Relaxed structures from a DFT study of interstitial Ag in MgZnO2 (Pmc21)

They can include metastable forms and reference structures, such as a clean host or a free molecule. Learned potentials proposed many of the starting structures, and made any amorphous part.

A periodic cell (AgMg16O32Zn16, charge +2, atomic moments summing to 0.9 μB), relaxed in r2SCAN:
65
Lattice="-6.5291 5.614 5.1527 -6.5291 5.614 -5.1527 -6.5291 -5.614 5.1527" pbc="T T T"
Mg -6.49 4.655 -2.559
Mg -9.661 4.609 -2.548
O -4.853 3.747 -2.012
O -8.075 3.712 -1.943
O -9.815 6.495 -1.931
Mg -6.631 1.062 -0.505
Mg -3.184 0.89 -0.166
Mg -13.037 0.945 0.002
Mg -9.732 0.953 0.034
Zn -8.051 3.717 0.042
Zn -4.887 3.733 -0.006
Zn -11.259 3.655 0.076
Mg -9.67 6.532 0.087
Zn -11.371 9.514 0.124
O -4.922 1.769 0.161
Mg -13.07 6.6 0.429
O -13.046 4.574 0.46
O -11.323 7.527 0.471
O -11.39 1.808 0.576
O -8.065 1.825 0.567
O -9.699 4.656 0.569
O -6.464 4.706 0.611
O -13.053 10.316 0.635
Ag -5.296 0.188 1.622
Mg -13.01 4.541 2.499
Mg -9.706 4.592 2.522
Zn -14.809 7.537 2.486
Zn -11.285 7.517 2.532
Mg -9.733 -0.967 2.585
Zn -14.695 1.821 2.597
Zn -11.4 1.784 2.557
Zn -8.094 1.836 2.573
Mg -16.311 4.706 2.612
Mg -6.483 4.697 2.576
O -13.042 6.529 2.681
O -11.346 3.691 3.032
O -9.713 6.477 3.028
O -9.745 0.899 3.145
O -14.682 3.73 3.105
O -8.081 3.728 3.129
O -4.877 -1.785 3.152
O -13.05 0.908 3.182
O -16.313 6.571 3.219
O -8.23 -1.948 3.298
O -4.868 3.855 3.255
Zn -4.902 1.988 3.403
O -6.558 0.934 3.484
Mg -6.615 -1.016 3.582
Zn -11.315 3.655 5
Mg -9.793 0.935 5.105
Mg -13 0.954 5.143
Zn -14.636 3.748 5.111
Zn -8.102 3.743 5.098
O -12.966 4.789 5.232
Zn -8.336 -2.002 5.313
O -14.601 1.9 5.719
O -11.39 1.87 5.733
O -8.236 1.902 5.707
O -9.761 4.676 5.745
O -8.173 -3.852 5.775
O -9.836 -0.908 5.802
O -16.208 4.703 5.778
Zn -14.602 1.875 7.694
Zn -11.408 1.907 7.709
O -13.006 0.949 8.342

A periodic cell (AgMg16O32Zn16, charge +2, atomic moments summing to 0.9 μB), relaxed in r2SCAN with forces of up to 0.12 eV/Å left:
65
Lattice="-6.5291 5.614 5.1527 -6.5291 5.614 -5.1527 -6.5291 -5.614 5.1527" pbc="T T T"
Mg -6.46 4.639 -2.631
Mg -9.814 4.716 -2.547
O -4.868 3.712 -2.021
O -8.124 3.911 -1.957
O -9.819 6.671 -2.038
Zn -4.99 3.825 -0.092
Mg -3.294 0.891 -0.049
Mg -6.506 1.032 0.033
Zn -11.449 3.8 0.015
Zn -8.148 3.81 0.029
Mg -9.817 6.604 -0.022
Zn -11.404 9.392 -0.043
Mg -13.124 6.578 0.101
Mg -9.846 1.14 0.193
O -9.803 4.736 0.58
O -11.458 7.505 0.552
O -13.042 10.344 0.561
O -11.536 1.945 0.688
O -8.127 1.933 0.653
O -4.81 1.95 0.716
O -13.077 4.717 0.672
O -6.514 4.709 0.675
Mg -9.794 -0.952 2.54
Mg -6.606 -0.943 2.531
Zn -11.44 7.454 2.534
Zn -8.237 1.929 2.634
Mg -13.019 4.639 2.622
Mg -9.77 4.66 2.552
Mg -6.451 4.666 2.636
Zn -14.649 7.679 2.609
Zn -14.48 1.596 2.679
Zn -11.397 1.908 2.66
Zn -5.168 1.712 2.756
Ag -15.872 5.231 3.02
O -8.19 -1.9 3.118
O -14.655 3.542 3.104
O -4.801 3.644 3.111
O -4.963 -1.706 3.19
O -9.806 0.891 3.215
O -11.389 3.776 3.212
O -8.13 3.792 3.191
O -9.83 6.522 3.164
O -13.104 6.553 3.203
O -12.912 0.819 3.285
O -6.72 0.849 3.289
O -16.417 7.117 3.385
Zn -8.062 -1.806 5.051
Mg -6.593 -4.598 5.175
Mg -13.038 0.949 5.242
Mg -9.815 0.925 5.206
Zn -14.674 3.74 5.176
Zn -11.407 3.754 5.188
Zn -8.172 3.756 5.166
O -14.7 1.869 5.713
O -13.067 4.743 5.715
O -16.305 4.785 5.683
O -9.77 -1.006 5.794
O -11.424 1.878 5.791
O -8.214 1.885 5.811
O -9.789 4.7 5.795
O -8.295 -3.68 5.851
Mg -9.831 -2.626 6.987
Zn -14.733 1.828 7.7
Zn -11.579 2.044 7.742
O -13.087 0.949 8.361

A periodic cell (AgMg40O80Zn40, charge +2, atomic moments summing to 0.9 μB), relaxed in r2SCAN:
161
Lattice="13.0582 0 0 6.5291 5.614 -10.3053 6.5291 11.228 5.1527" pbc="T T T"
Mg 6.561 4.67 -7.744
Mg 9.791 4.669 -7.744
Mg 13.02 4.669 -7.742
Mg 16.322 4.673 -7.681
Zn 8.172 7.481 -7.745
Zn 11.415 7.476 -7.744
Zn 14.679 7.475 -7.717
Zn 17.962 7.477 -7.717
Mg 9.794 10.244 -7.738
Mg 13.061 10.231 -7.723
Mg 19.587 10.238 -7.721
Mg 16.324 10.255 -7.727
O 17.954 9.357 -7.151
O 6.542 6.525 -7.145
O 9.792 6.529 -7.123
O 13.044 6.524 -7.143
O 16.322 6.536 -7.134
O 11.42 9.357 -7.135
O 14.695 9.354 -7.149
O 21.226 9.36 -7.132
O 16.324 12.133 -7.13
O 13.153 12.071 -7.011
O 19.493 12.076 -7.004
Zn 21.113 13.009 -6.886
O 22.852 12.033 -6.85
Zn 4.936 3.708 -5.21
Zn 14.654 3.708 -5.211
Mg 9.795 6.549 -5.151
Mg 13.051 6.547 -5.179
Mg 16.324 6.547 -5.153
Mg 6.538 6.552 -5.18
Zn 8.175 9.302 -5.155
Zn 11.43 9.303 -5.157
Zn 14.705 9.32 -5.172
Zn 17.951 9.322 -5.177
Mg 16.323 12.184 -5.169
Zn 14.715 14.976 -5.175
Zn 17.933 14.978 -5.172
Zn 8.172 3.756 -5.143
Zn 11.412 3.752 -5.143
Mg 13.185 12.091 -5.011
Mg 19.457 12.087 -5.001
Zn 21.214 15.048 -5.019
Zn 24.486 15.042 -5.027
Mg 9.797 12.056 -4.85
O 16.323 4.626 -4.701
O 11.478 13.068 -4.666
O 21.17 13.069 -4.668
O 6.516 4.681 -4.568
O 13.069 4.676 -4.571
O 8.16 7.433 -4.553
O 11.431 7.434 -4.555
O 14.681 7.447 -4.61
O 17.965 7.45 -4.608
O 16.328 10.312 -4.596
O 13.079 15.929 -4.574
O 16.323 15.938 -4.567
O 19.566 15.934 -4.572
O 9.793 4.687 -4.525
O 13.06 10.235 -4.527
O 19.594 10.231 -4.522
O 14.734 13.112 -4.534
O 17.91 13.114 -4.531
O 22.852 15.965 -4.532
O 9.8 10.183 -4.449
Mg 16.322 4.543 -2.739
Zn 4.904 1.834 -2.62
Zn 14.682 1.832 -2.621
Zn 8.136 1.922 -2.58
Zn 11.457 1.92 -2.581
Mg 6.51 4.661 -2.59
Mg 9.793 4.664 -2.55
Mg 13.073 4.658 -2.594
Zn 8.155 7.444 -2.574
Zn 11.428 7.445 -2.577
Zn 14.673 7.464 -2.637
Zn 17.97 7.467 -2.635
Mg 13.05 10.216 -2.577
Mg 19.595 10.21 -2.571
Mg 16.327 10.278 -2.643
Zn 11.463 13.083 -2.568
Zn 21.169 13.083 -2.565
Mg 9.794 10.168 -2.495
Zn 14.721 13.109 -2.549
Zn 17.913 13.109 -2.548
O 16.323 6.432 -2.234
O 14.714 9.357 -2.057
O 9.787 12.127 -2.106
O 11.447 14.957 -2.073
O 21.195 14.958 -2.076
O 4.888 3.715 -2.027
O 14.696 3.715 -2.028
O 8.141 3.782 -1.98
O 11.444 3.78 -1.979
O 6.51 6.524 -1.959
O 13.073 6.522 -1.966
O 17.931 9.354 -2.04
O 13.068 12.111 -2.02
O 16.318 12.115 -1.954
O 19.568 12.108 -2.021
O 14.699 14.981 -1.984
O 17.94 14.98 -1.984
O 9.795 1.05 -1.912
O 9.793 6.534 -1.947
O 8.142 9.32 -1.944
O 11.448 9.321 -1.948
Mg 16.325 6.371 -0.327
Zn 14.679 9.436 -0.12
Zn 17.975 9.418 -0.098
Mg 9.794 12.163 -0.067
Mg 3.263 0.96 -0.036
Mg 6.521 0.973 -0.022
Mg 13.066 0.97 -0.017
Zn 4.899 3.715 -0.03
Zn 14.68 3.717 -0.031
Zn 8.151 3.761 0.009
Zn 11.438 3.76 0.01
Mg 6.512 6.553 0.012
Mg 9.794 6.564 0.019
Mg 13.071 6.557 0.004
Zn 8.152 9.329 0.029
Zn 11.44 9.335 0.024
Mg 13.073 12.171 -0.025
Mg 16.322 12.214 0.002
Mg 19.572 12.167 -0.026
Mg 9.794 1.034 0.059
O 14.799 7.473 0.313
O 17.843 7.464 0.348
O 11.427 13.054 0.525
O 21.219 13.053 0.523
O 1.639 1.854 0.572
O 4.889 1.851 0.572
O 8.133 1.877 0.598
O 11.453 1.877 0.598
O 3.262 4.67 0.594
O 6.499 4.695 0.617
O 9.794 4.692 0.607
O 13.085 4.702 0.617
O 8.138 7.453 0.613
O 11.448 7.457 0.612
O 9.796 10.3 0.565
O 13.084 10.299 0.594
O 19.568 10.296 0.599
O 14.683 13.091 0.583
O 17.962 13.087 0.583
O 16.325 10.348 0.654
Ag 16.303 8.085 1.704
Mg 9.795 10.262 2.547
Zn 8.185 7.469 2.585
Zn 11.405 7.472 2.584
Mg 6.511 10.246 2.567
Mg 13.077 10.25 2.562
Mg 16.325 10.479 2.665
O 8.15 9.354 3.141
O 11.441 9.357 3.144
O 9.793 12.129 3.14
O 14.761 9.341 3.183
O 17.883 9.335 3.182
O 13.074 12.119 3.155
O 19.573 12.116 3.159
Zn 5.002 7.387 3.383

A periodic cell (AgMg40O80Zn40, charge +2, atomic moments summing to 0.9 μB), relaxed in r2SCAN:
161
Lattice="13.0582 0 0 6.5291 5.614 -10.3053 6.5291 11.228 5.1527" pbc="T T T"
Mg 16.3 8.604 -8.483
Mg 6.563 4.591 -7.731
Mg 13.02 4.611 -7.728
Mg 9.79 4.665 -7.729
Mg 16.306 4.667 -7.743
Zn 8.223 7.503 -7.729
Zn 11.372 7.518 -7.726
Mg 19.635 10.249 -7.746
Mg 9.834 10.296 -7.716
Mg 13.14 10.285 -7.731
Zn 18.171 7.192 -7.631
Zn 14.437 7.329 -7.551
Ag 16.797 10.834 -7.273
O 16.307 6.63 -7.202
O 18.004 9.145 -7.227
O 14.787 9.259 -7.219
O 9.8 6.531 -7.114
O 11.484 9.389 -7.143
O 21.255 9.373 -7.135
O 19.526 12.132 -7.132
O 13.045 12.158 -7.129
O 22.828 12.166 -7.128
O 6.692 6.429 -7.039
O 12.898 6.441 -7.031
O 16.232 12.719 -6.961
Zn 14.681 3.749 -5.152
Zn 4.892 3.75 -5.153
Zn 8.175 3.756 -5.154
Zn 11.413 3.756 -5.159
Mg 16.316 6.582 -5.171
Zn 14.709 9.379 -5.202
Mg 13.032 12.217 -5.153
Mg 22.84 12.207 -5.155
Zn 21.2 14.983 -5.164
Zn 24.475 14.988 -5.167
Zn 14.647 15.055 -5.152
Mg 6.584 6.542 -5.07
Mg 9.796 6.586 -5.149
Mg 13.005 6.558 -5.06
Zn 17.997 9.324 -5.129
Zn 8.196 9.365 -5.14
Zn 11.438 9.374 -5.148
Mg 19.578 12.208 -5.145
Zn 17.968 15.055 -5.142
Mg 16.282 12.381 -4.975
O 16.356 10.39 -4.669
O 9.794 4.718 -4.551
O 16.316 4.721 -4.578
O 14.68 7.492 -4.614
O 17.966 7.455 -4.601
O 9.811 10.334 -4.551
O 13.097 10.327 -4.589
O 19.587 10.315 -4.588
O 11.403 13.118 -4.566
O 21.21 13.109 -4.571
O 22.836 15.927 -4.553
O 6.533 4.671 -4.532
O 13.049 4.682 -4.535
O 8.185 7.497 -4.527
O 11.399 7.507 -4.527
O 14.598 13.189 -4.519
O 17.993 13.172 -4.543
O 13.003 16.001 -4.532
O 16.309 15.96 -4.546
O 19.615 15.998 -4.534
Zn 11.397 1.886 -2.651
Zn 4.901 1.89 -2.567
Zn 8.173 1.888 -2.647
Zn 14.675 1.89 -2.574
Mg 6.515 4.66 -2.578
Mg 9.797 4.685 -2.597
Mg 13.073 4.665 -2.581
Mg 16.322 4.67 -2.6
Zn 14.683 7.492 -2.594
Zn 17.95 7.478 -2.582
Mg 9.8 10.297 -2.574
Mg 13.052 10.282 -2.605
Mg 16.326 10.27 -2.635
Mg 19.601 10.279 -2.598
Zn 11.401 13.121 -2.579
Zn 17.975 13.101 -2.557
Zn 21.229 13.117 -2.579
Zn 8.181 7.494 -2.54
Zn 11.399 7.497 -2.543
Zn 14.645 13.102 -2.541
O 16.313 12.138 -2.057
O 4.888 3.776 -1.98
O 8.172 3.766 -2.015
O 11.423 3.762 -2.024
O 14.698 3.774 -1.986
O 6.528 6.536 -1.988
O 13.052 6.541 -1.987
O 16.312 6.543 -1.993
O 8.169 9.38 -1.995
O 11.428 9.381 -1.988
O 14.694 9.379 -2.04
O 17.955 9.372 -2.048
O 13.021 12.146 -1.982
O 19.602 12.146 -1.995
O 9.787 12.165 -1.963
O 11.416 15.019 -1.988
O 14.714 14.968 -1.976
O 17.928 14.967 -1.985
O 21.209 15.009 -1.987
O 9.792 6.518 -1.91
Mg 9.776 0.89 -0.083
Zn 8.078 3.826 -0.092
Zn 11.534 3.807 -0.1
Mg 16.316 12.178 -0.071
Mg 3.26 0.991 0.004
Mg 6.574 1.026 0.024
Mg 13.006 1.018 0.004
Zn 4.882 3.772 0.001
Zn 14.732 3.765 -0.01
Mg 6.507 6.604 -0.014
Mg 13.056 6.603 -0.01
Mg 16.31 6.593 -0.012
Zn 8.159 9.387 -0.008
Zn 11.418 9.391 -0.003
Zn 14.682 9.379 -0.038
Zn 17.953 9.378 -0.04
Mg 9.788 12.197 0.01
Mg 13.04 12.194 -0.018
Mg 19.591 12.197 -0.028
Mg 9.782 6.557 0.059
O 14.694 13.086 0.54
O 17.939 13.087 0.535
O 1.6 1.89 0.599
O 4.915 1.892 0.601
O 9.826 4.62 0.647
O 3.272 4.726 0.619
O 6.526 4.731 0.602
O 13.085 4.723 0.598
O 8.146 7.489 0.59
O 11.415 7.49 0.608
O 14.679 7.501 0.583
O 17.94 7.503 0.575
O 9.787 10.321 0.617
O 13.062 10.328 0.598
O 16.318 10.319 0.558
O 19.571 10.33 0.585
O 11.422 13.102 0.598
O 21.21 13.1 0.592
O 11.294 1.936 0.692
O 8.276 1.958 0.711
Zn 7.998 7.66 2.548
Mg 16.306 10.265 2.527
Zn 4.872 7.5 2.567
Zn 14.671 7.494 2.57
Zn 11.489 7.672 2.566
Mg 9.774 10.329 2.592
Mg 13.088 10.358 2.569
Mg 19.526 10.359 2.558
O 16.313 12.147 3.135
O 14.675 9.377 3.153
O 17.936 9.387 3.151
O 8.095 9.509 3.174
O 11.455 9.504 3.18
O 9.787 12.199 3.189
O 13.098 12.218 3.212
O 19.535 12.218 3.197

A periodic cell (AgMg16O32Zn16, charge +1), relaxed in r2SCAN with forces of up to 0.13 eV/Å left:
65
Lattice="-6.5291 5.614 5.1527 -6.5291 5.614 -5.1527 -6.5291 -5.614 5.1527" pbc="T T T"
Mg -6.546 4.484 -2.399
O -9.768 6.481 -2.042
O -8.249 3.663 -1.89
O -4.834 3.666 -1.901
Mg -9.708 6.552 -0.082
Mg -6.518 0.931 -0.032
Mg -3.191 0.945 0.049
Mg -13.07 6.53 0.024
Zn -11.358 9.155 0.036
Mg -9.814 0.945 0.054
Zn -8.117 3.67 0.075
Zn -4.963 3.667 0.069
Zn -11.214 3.982 0.11
Ag -12.689 0.253 0.369
O -11.426 2.05 0.513
O -13.076 4.574 0.529
O -8.148 1.799 0.62
O -4.88 1.796 0.609
O -11.354 7.271 0.602
O -6.537 4.689 0.655
O -9.63 4.766 0.698
O -13.103 9.526 0.886
Mg -6.545 -0.908 2.534
Zn -14.639 1.82 2.508
Zn -11.465 1.835 2.549
Mg -13.067 4.618 2.535
Mg -9.765 -1.037 2.589
Mg -3.306 -1.032 2.587
Zn -4.899 1.846 2.586
Zn -8.151 1.854 2.598
Mg -6.534 4.697 2.647
Zn -14.707 7.425 2.574
Zn -11.415 7.42 2.579
Mg -16.37 4.647 2.666
Mg -9.761 4.65 2.657
O -9.816 0.867 3.109
O -14.703 3.717 3.111
O -11.425 3.727 3.116
O -13.058 0.827 3.185
O -6.528 0.91 3.207
O -8.146 3.726 3.214
O -4.926 3.715 3.22
O -16.335 6.506 3.247
O -13.062 6.481 3.15
O -9.783 6.506 3.24
O -8.072 -1.944 3.278
O -5.006 -1.932 3.265
Mg -6.56 -3.065 4.424
Mg -9.882 0.931 5.075
Zn -14.679 3.757 5.093
Zn -11.444 3.772 5.104
Mg -13.057 0.933 5.162
Zn -8.264 3.566 5.179
Zn -8.421 -1.703 5.304
O -8.108 -3.619 5.67
O -14.672 1.887 5.686
O -11.443 1.897 5.683
O -13.066 4.686 5.74
O -8.248 1.667 5.752
O -16.321 4.638 5.77
O -9.8 4.655 5.771
O -9.982 -0.849 5.858
Zn -14.798 1.801 7.617
Zn -11.317 1.811 7.62
O -13.055 1.036 8.258

A periodic cell (AgMg16O32Zn16, charge +1), relaxed in r2SCAN with forces of up to 0.16 eV/Å left:
65
Lattice="-6.5291 5.614 5.1527 -6.5291 5.614 -5.1527 -6.5291 -5.614 5.1527" pbc="T T T"
Mg -6.553 4.649 -2.527
O -9.861 6.518 -1.958
O -8.203 3.799 -1.922
O -4.899 3.785 -1.933
Mg -6.543 1.07 -0.229
Zn -4.95 3.749 0.043
Mg -9.831 6.541 0.005
Zn -11.482 9.389 0.02
Mg -9.778 0.915 0.063
Mg -3.34 0.933 0.074
Zn -8.154 3.746 0.055
Zn -11.283 3.623 0.315
Mg -13.098 6.744 0.47
O -11.442 1.746 0.636
O -8.133 1.841 0.615
O -4.972 1.863 0.628
O -13.063 4.698 0.637
O -6.547 4.712 0.648
O -9.747 4.723 0.67
O -11.35 7.543 0.651
O -13.097 10.301 0.656
Ag -7.026 -1.423 1.566
Mg -9.778 -0.968 2.646
Mg -3.337 -0.972 2.623
Zn -14.727 1.735 2.572
Zn -11.437 1.762 2.613
Zn -8.105 1.84 2.635
Zn -4.985 1.863 2.642
Mg -9.742 4.676 2.616
Mg -6.548 4.656 2.606
Zn -14.854 7.567 2.626
Zn -11.335 7.552 2.611
Mg -13.061 4.654 2.747
O -14.811 3.699 2.913
O -13.093 6.668 2.892
O -11.352 3.678 2.986
O -13.089 0.905 3.243
O -9.767 0.902 3.186
O -8.152 3.744 3.201
O -4.923 3.765 3.195
O -16.384 6.532 3.248
O -9.804 6.529 3.261
O -8.127 -1.868 3.358
O -4.885 -1.881 3.402
O -6.541 1.037 3.531
Mg -6.448 -0.846 3.834
Zn -15.029 3.588 4.811
O -13.023 4.744 4.832
Zn -11.336 3.689 4.988
Mg -9.839 0.989 5.143
Mg -6.551 -4.695 5.153
Mg -13.093 0.962 5.208
Zn -8.201 3.782 5.176
Zn -8.279 -1.934 5.491
O -9.865 -0.87 5.744
O -8.194 -3.832 5.751
O -14.746 1.879 5.752
O -11.467 1.896 5.777
O -8.304 1.94 5.816
O -16.325 4.652 5.795
O -9.863 4.678 5.799
Mg -9.907 -0.893 7.689
Zn -14.722 1.831 7.786
Zn -11.472 1.92 7.782
O -13.085 0.918 8.338

A periodic cell (AgMg16O32Zn16, atomic moments summing to 0.6 μB), relaxed in r2SCAN with forces of up to 0.22 eV/Å left:
65
Lattice="-6.5291 5.614 5.1527 -6.5291 5.614 -5.1527 -6.5291 -5.614 5.1527" pbc="T T T"
Mg -6.546 4.636 -2.476
O -8.268 3.697 -2.191
O -4.814 3.693 -2.219
O -9.828 6.556 -1.941
O -6.569 4.769 -0.378
Zn -4.823 3.666 -0.24
Zn -8.206 3.725 -0.149
Mg -9.767 0.985 -0.022
Mg -6.531 0.979 0.019
Mg -3.289 0.965 -0.048
Zn -11.414 3.791 0.001
Mg -9.761 6.552 0.024
Zn -11.295 9.285 0.255
Mg -13.056 1.061 0.407
O -11.333 1.93 0.581
O -8.15 1.91 0.587
O -4.901 1.896 0.571
O -13.063 4.686 0.604
O -9.749 4.683 0.6
O -11.424 7.389 0.584
O -13.091 10.259 0.578
Zn -14.844 1.948 2.514
Zn -11.285 1.948 2.543
Mg -9.722 -0.934 2.557
Mg -6.536 -0.94 2.564
Mg -3.342 -0.906 2.588
Zn -8.147 1.904 2.584
Zn -4.924 1.918 2.571
Mg -16.335 4.636 2.619
Mg -9.742 4.641 2.574
Mg -13.06 4.657 2.569
Zn -14.692 7.398 2.584
Zn -11.413 7.382 2.557
O -13.067 1.045 2.755
O -8.136 -1.88 3.139
O -9.755 6.509 3.147
O -4.931 -1.848 3.17
O -9.772 0.905 3.199
O -6.531 0.925 3.16
O -14.689 3.774 3.185
O -11.415 3.795 3.159
O -16.347 6.516 3.173
O -13.052 6.513 3.208
O -4.894 3.738 3.346
O -8.259 3.684 3.386
Mg -6.628 4.592 3.752
Mg -13.108 1.149 4.745
Zn -8.161 -1.844 5.116
Mg -6.535 0.926 5.124
Zn -11.462 3.784 5.14
Mg -9.835 0.924 5.16
Zn -14.672 3.766 5.171
Zn -8.369 3.632 5.447
O -8.259 -3.696 5.718
O -14.652 1.87 5.711
O -11.489 1.876 5.683
O -9.829 -0.953 5.759
O -8.181 1.746 5.759
O -13.068 4.731 5.761
O -16.262 4.754 5.762
O -9.889 4.76 5.794
Ag -12.312 -0.361 6.745
Zn -14.621 1.828 7.738
Zn -11.455 1.897 7.803
O -13.072 0.941 8.623

A periodic cell (AgMg16O32Zn16, atomic moments summing to 0.6 μB), relaxed in r2SCAN:
65
Lattice="-6.5291 5.614 5.1527 -6.5291 5.614 -5.1527 -6.5291 -5.614 5.1527" pbc="T T T"
Mg -6.561 4.719 -2.497
O -9.711 6.444 -2.213
O -8.164 3.716 -1.969
O -4.934 3.787 -1.821
Zn -4.789 1.779 -1.479
O -11.474 7.416 -0.308
Mg -9.781 6.512 -0.186
Zn -11.404 9.472 -0.21
Mg -9.835 0.947 0.002
Zn -8.214 3.737 0.011
Zn -11.444 3.743 0.065
Zn -4.936 3.862 0.21
Mg -3.154 0.841 0.37
Mg -6.627 0.865 0.356
O -4.885 1.845 0.576
O -11.444 1.852 0.6
O -8.259 1.884 0.599
O -13.084 4.711 0.603
O -9.822 4.733 0.624
O -6.625 4.729 0.62
O -13.057 10.324 0.624
Ag -12.345 7.934 1.606
Mg -6.57 -1.134 2.528
Mg -3.293 -1.093 2.595
Mg -9.848 -0.985 2.597
Zn -14.617 1.918 2.605
Zn -11.441 1.866 2.58
Zn -8.293 1.89 2.559
Mg -13.066 4.704 2.602
Mg -9.809 4.683 2.609
Mg -6.61 4.687 2.567
Zn -4.902 1.858 2.705
Zn -14.702 7.428 2.658
O -6.639 0.806 2.827
O -4.917 3.838 2.972
O -11.439 3.752 3.133
O -8.226 -1.91 3.172
O -4.934 -1.908 3.226
O -9.842 0.889 3.203
O -8.187 3.732 3.184
O -14.702 3.774 3.176
O -16.349 6.526 3.193
O -13.05 0.948 3.251
O -9.685 6.429 3.479
O -13.113 6.472 3.467
Mg -6.647 0.797 4.805
Mg -6.529 -4.651 5.135
Zn -11.437 3.694 5.107
Zn -8.178 -1.892 5.154
Mg -13.102 0.984 5.207
Mg -9.82 0.958 5.163
Zn -14.751 3.711 5.153
Zn -8.149 3.7 5.166
O -8.124 1.785 5.713
O -8.087 -3.726 5.794
O -9.764 -0.897 5.757
O -14.786 1.829 5.751
O -11.445 1.832 5.768
O -13.082 4.542 5.751
O -9.805 4.538 5.806
O -16.364 4.69 5.764
Mg -9.761 -0.925 7.698
Zn -11.453 1.837 7.745
Zn -14.782 1.822 7.751
O -13.097 0.925 8.326

A periodic cell (AgMg16O32Zn16, charge +1), relaxed in r2SCAN with forces of up to 0.14 eV/Å left:
65
Lattice="-6.5291 5.614 5.1527 -6.5291 5.614 -5.1527 -6.5291 -5.614 5.1527" pbc="T T T"
Mg -6.451 4.657 -2.649
Mg -9.812 4.688 -2.545
O -4.886 3.708 -2.033
O -8.099 3.937 -1.966
O -9.817 6.642 -2.038
Zn -5.018 3.792 -0.103
Zn -11.38 9.401 -0.056
Mg -3.287 0.893 -0.036
Mg -6.502 1.022 0.022
Zn -11.445 3.782 0.005
Zn -8.161 3.784 0.012
Mg -9.807 6.595 -0.032
Mg -13.112 6.567 0.102
Mg -9.822 1.11 0.188
O -11.443 7.498 0.539
O -13.042 10.345 0.545
O -9.803 4.73 0.582
O -11.523 1.933 0.697
O -8.106 1.924 0.681
O -4.812 1.928 0.715
O -13.071 4.706 0.678
O -6.531 4.705 0.671
Mg -6.621 -0.947 2.511
Zn -11.412 7.456 2.522
Mg -9.799 -0.952 2.601
Mg -13.071 4.652 2.637
Mg -9.785 4.662 2.553
Mg -6.461 4.656 2.634
Zn -14.627 7.673 2.621
Zn -14.487 1.613 2.686
Zn -5.164 1.688 2.746
Zn -11.392 1.917 2.664
Zn -8.234 1.928 2.653
Ag -15.906 5.337 2.972
O -8.182 -1.913 3.118
O -14.684 3.543 3.098
O -4.853 3.603 3.106
O -4.985 -1.687 3.183
O -9.807 0.906 3.242
O -11.413 3.79 3.207
O -8.148 3.798 3.192
O -9.806 6.521 3.171
O -13.053 6.575 3.2
O -12.908 0.827 3.283
O -6.724 0.832 3.293
O -16.378 7.282 3.466
Zn -8.056 -1.827 5.056
Zn -14.73 3.769 5.139
Mg -6.579 -4.599 5.17
Mg -13.035 0.947 5.241
Mg -9.806 0.9 5.234
Zn -11.418 3.747 5.184
Zn -8.171 3.753 5.168
O -9.798 -1.054 5.68
O -14.696 1.876 5.701
O -13.081 4.734 5.698
O -8.28 -3.697 5.849
O -11.419 1.873 5.796
O -8.199 1.885 5.805
O -9.796 4.692 5.793
O -16.327 4.77 5.778
Mg -9.838 -2.553 7.016
Zn -14.719 1.827 7.688
Zn -11.533 2.03 7.762
O -13.073 0.946 8.354

A periodic cell (AgMg16O32Zn16, charge +1), relaxed in r2SCAN with forces of up to 0.16 eV/Å left:
65
Lattice="-6.5291 5.614 5.1527 -6.5291 5.614 -5.1527 -6.5291 -5.614 5.1527" pbc="T T T"
Mg -6.439 4.664 -2.614
Mg -9.793 4.623 -2.473
O -9.781 6.637 -2.374
O -8.062 3.676 -2.233
O -4.856 3.719 -2.01
Mg -9.819 6.738 -0.392
Zn -8.041 3.627 -0.271
O -9.791 4.743 -0.343
Zn -11.458 3.714 -0.145
Mg -6.54 0.946 -0.042
Mg -13.012 0.972 -0.034
Mg -9.78 0.957 0.02
Zn -4.885 3.759 -0.033
Mg -13.008 6.543 0.017
Zn -11.382 9.349 0.019
Mg -3.239 1.049 0.38
O -11.397 1.9 0.586
O -8.152 1.886 0.578
O -4.97 1.9 0.554
O -6.564 4.642 0.612
O -12.998 4.673 0.598
O -11.363 7.454 0.571
O -12.98 10.345 0.586
Ag -9.022 5.173 1.602
Zn -14.54 1.922 2.538
Zn -5.011 1.922 2.508
Zn -14.66 7.361 2.545
Mg -9.786 -0.952 2.565
Mg -6.586 -0.915 2.593
Zn -11.41 1.879 2.58
Zn -8.177 1.904 2.579
Mg -16.303 4.639 2.573
Mg -13.007 4.624 2.575
Mg -6.503 4.616 2.625
Zn -11.349 7.431 2.591
O -4.982 -1.928 2.979
O -13.005 6.494 3.149
O -8.179 -1.856 3.172
O -13.029 0.883 3.198
O -9.784 0.919 3.155
O -6.545 0.943 3.203
O -4.869 3.745 3.188
O -14.666 3.762 3.172
O -16.3 6.502 3.206
O -8.163 3.754 3.309
O -11.514 3.666 3.371
O -9.773 6.514 3.417
Mg -9.899 4.57 3.768
Mg -9.787 0.915 5.121
Zn -8.138 -1.836 5.152
Mg -13.082 0.904 5.16
Zn -14.705 3.75 5.15
Zn -11.624 3.607 5.437
Zn -8.019 3.664 5.406
O -8.051 -3.7 5.727
O -14.74 1.837 5.713
O -8.144 1.772 5.721
O -9.808 4.634 5.726
O -9.787 -0.94 5.757
O -11.432 1.732 5.763
O -16.311 4.704 5.759
O -13.134 4.735 5.795
Zn -11.413 1.775 7.742
Zn -14.699 1.895 7.794
O -13.077 0.886 8.309
